First-principles data

* MgCu2SiSe4 in Pmn21, +2.4% uniaxial strain along [010], other dimensions held: r2SCAN+D3(BJ)-ATM energy relative to the unstrained cell 3.788 meV/atom, uniaxial stress, positive in tension 2.298 GPa
* ordered InP0.75Sb0.25 in Amm2, No. 38, ε_biax = +1.5% in the (100) plane: DFT-PBEsol energy relative to the unstrained cell 4.356 meV/atom, mean in-plane stress, positive in tension 1.669 GPa
* MgMoN2 (magnesium molybdenum nitride) in P6_3/mmc, No. 194, +3% biaxial (0001) strain at constant perpendicular cell length: DFT (LDA) energy relative to the unstrained cell 37.49 meV/atom, mean in-plane stress, positive in tension 20.26 GPa
* half-Heusler ZnLiAs, -2% [110] uniaxial strain: SCAN+rVV10 energy relative to the unstrained cell 2.858 meV/atom, uniaxial stress, positive in tension -2.499 GPa
* CsAuCdSe2 (cesium gold cadmium selenide) in Cmme, No. 67, ε_biax = +0.75% in the (001) plane: DFT-PBEsol energy relative to the unstrained cell 0.246 meV/atom, mean in-plane stress, positive in tension 0.173 GPa
* hafnon (HfSiO4), -1% [110] uniaxial strain: DFT-PBEsol energy relative to the unstrained cell 0.539 meV/atom, uniaxial stress, positive in tension -1.595 GPa
* Li5PS in P4/mmm, +1.6% uniaxial strain along [001], other dimensions held: DFT-PBEsol energy relative to the unstrained cell 0.789 meV/atom, uniaxial stress, positive in tension 1.129 GPa
* YInGa2N4 (yttrium indium gallium nitride) in I-4, No. 82, ε_biax = -3.6% in the (001) plane: DFT-PBEsol energy relative to the unstrained cell 15.47 meV/atom, mean in-plane stress, positive in tension -5.314 GPa
* Al3PAsSb in C222, No. 21, -3% [010] uniaxial strain: PET-OMat-S (machine-learned potential) energy relative to the unstrained cell 4.380 meV/atom, uniaxial stress, positive in tension -1.794 GPa
* BiSbSTeSe in Cm, No. 8, ε_biax = +2% in the (100) plane: rVV10 energy relative to the unstrained cell 5.078 meV/atom, mean in-plane stress, positive in tension 1.293 GPa
* gamma-H4NBr, +1.5% [100] uniaxial strain: r2SCAN+D3(BJ) energy relative to the unstrained cell 0.181 meV/atom, uniaxial stress, positive in tension 0.340 GPa
* Mg3ZnO4 in P-6m2, +1% uniaxial strain along [11-20]: PET-OMAD-S (machine-learned potential) energy relative to the unstrained cell 0.273 meV/atom, uniaxial stress, positive in tension 0.801 GPa
* In3Al4P7 (indium aluminum phosphide) in R3m, No. 160, +3.6% [1-100] uniaxial strain: GFN1-xTB (tight binding) energy relative to the unstrained cell 7.617 meV/atom, uniaxial stress, positive in tension 2.949 GPa
* zinc-blende MgSe in F-43m, -2.25% biaxial strain in the (110) plane: DFT-PBEsol energy relative to the unstrained cell 6.049 meV/atom, mean in-plane stress, positive in tension -1.590 GPa
* Al2CO in P-4m2, No. 115, ε_biax = +4.5% in the (001) plane: DFT-PBEsol energy relative to the unstrained cell 28.32 meV/atom, mean in-plane stress, positive in tension 9.178 GPa
* ordered Ge0.5Si0.5C in R3m, No. 160, [1-100]–[0001] shear strain: +1.2%: GFN1-xTB (tight binding) energy relative to the unstrained cell 0.477 meV/atom, shear stress 1.039 GPa
* AgAlSe2 (silver aluminum selenide) in P-4m2, No. 115, ε_biax = +0.75% in the (001) plane: PBEsol+D3(BJ) energy relative to the unstrained cell 0.446 meV/atom, mean in-plane stress, positive in tension 0.422 GPa
* CaF2-type NiSi2, ε_biax = -1.5% in the (110) plane: GFN1-xTB (tight binding) energy relative to the unstrained cell 1.839 meV/atom, mean in-plane stress, positive in tension -1.077 GPa
* Cu2CdSnSeTe3 in Cm, +3% uniaxial strain along [010]: DFT (r2SCAN) energy relative to the unstrained cell 4.545 meV/atom, uniaxial stress, positive in tension 1.671 GPa
* matlockite-type BaFCl in P4/nmm, No. 129, [001]–[110] shear strain: +2.4%: r2SCAN+D4 energy relative to the unstrained cell 0.900 meV/atom, shear stress 0.518 GPa
* ZrHfNbN3 (zirconium hafnium niobium nitride) in P3m1, No. 156, ε_biax = -2.25% in the (0001) plane: DFT (r2SCAN) (remark: doubtful) energy relative to the unstrained cell 17.56 meV/atom
* monoclinic Cu2GeS3 in Cc, +1% biaxial strain in the (010) plane: DFT-PBEsol energy relative to the unstrained cell 1.711 meV/atom, mean in-plane stress, positive in tension 1.515 GPa
* ScIn2AlN4 (scandium indium aluminum nitride) in R3m, No. 160, ε_biax = +2% in the (0001) plane: DFT-PBEsol energy relative to the unstrained cell 11.89 meV/atom, mean in-plane stress, positive in tension 8.566 GPa
* Cu2Lu2Sr2Se3S3 in Cm, No. 8, +3% [010] uniaxial strain: DFT-PBEsol energy relative to the unstrained cell 6.836 meV/atom, uniaxial stress, positive in tension 3.356 GPa